With scalar-relativistic Hartree-Fock, we obtain for an isolated Tc⁰–Re⁰ atom pair (lowest-energy state found, separate α and β spatial orbitals) (remark: unlike r2SCAN's) a net number of unpaired electrons at 0.8 Å of 4, a net number of unpaired electrons at 1.1 Å of 4, a net number of unpaired electrons at 1.6 Å of 0.00, a net number of unpaired electrons at 1.8 Å of 0.00 and a net number of unpaired electrons at 2 Å of 0.00.